DFT results

*CH3C(CH)CH2 → *CH3C(CH)CH + *H on Mo3Si(110) (Si-terminated) / rev-vdW-DF2 (remark: not checked against measurements) / reaction energy for separately adsorbed reactants and products 0.04 eV
Si replacing Al in the TiN(001) / a-Al2O3 / TiN(001) stack with 5.2 O atoms per nm² in excess, 2.2 Å from the outermost electrode layer at interface 1, site with 1 N + 5 O nearest neighbours, areal density 8.6×10¹³ cm⁻² / DFT (PBEsol) (remark: one site in one model; only its sign was checked against measurements) / shift of the metal/oxide barrier for electrons (positive toward higher effective work function) -0.14 eV